Calculated properties

[r²SCAN+rVV10] bare TiN(100), isopropoxodimethylaluminium adsorbed, 1.16 nm² cell: d(Al_ads–N_surf), shortest = 1.91 Å, d(O_ads–Ti_surf), shortest = 2.10 Å, maximum fractional increase in the molecule's Al-O bond length upon adsorption = 6 %, net Bader charge on the adsorbed molecule = 0.00 e